{"compound": "cubic perovskite strontium germanate", "method": "WC", "density of states within about 0.4 eV of the Fermi level [states/eV per atom]": 0.116}
{"compound": "monoclinic Sb3TeS", "space_group": "P2/c", "system": "2/2 superlattice", "method": "SCAN", "density of states within about 0.4 eV of the Fermi level [states/eV per atom]": 0.398}
{"compound": "tetragonal Lu2BiO2", "space_group": "I4/mmm", "method": "DFT-LDA", "density of states within about 0.4 eV of the Fermi level [states/eV per atom]": 0.116}
{"compound": "tetragonal Ti4Fe2IrRh", "space_group": "P4/mmm", "system": "1/1 superlattice", "method": "GGA-PBEsol", "density of states within about 0.4 eV of the Fermi level [states/eV per atom]": 0.812, "spin polarisation near the Fermi level [%]": 32.11, "largest spin moment on one atom [μB]": 1.105, "magnetocrystalline anisotropy (positive for an easy axis) [meV/atom]": -0.004, "magnetocrystalline anisotropy per volume (positive for an easy axis) [MJ/m³]": -0.043, "orbital moment of the most magnetic element [μB]": 0.008}
{"compound": "tetragonal SrCuGaN", "space_group": "P4/nmm", "method": "HSE", "density of states within about 0.4 eV of the Fermi level [states/eV per atom]": 0.239}